{"formula": "a free-standing (011) film of 8 cation layers cut from monoclinic (P21/c) HfO2", "case": "in-plane lattice relaxed, with areas as cut, bare", "xc": "r²SCAN+rVV10", "remark": "not checked against measurements", "mean bond length in cation layer 1 (counted from the surface, mean of both faces) [Å]": 2.061, "mean bond length in cation layer 2 (counted from the surface, mean of both faces) [Å]": 2.118, "mean bond length in cation layer 3 (counted from the surface, mean of both faces) [Å]": 2.124, "mean bond length in cation layer 4 (counted from the surface, mean of both faces) [Å]": 2.127}
{"formula": "reaction BiOCl(g) + e⁻ → BiO⁺(g) + Cl⁻(g) + e⁻", "xc": "ωB97M-V//ωB97X-D3(BJ)", "remark": "not checked against measurements", "thermochemical threshold energy at 0 K [eV]": 7.52}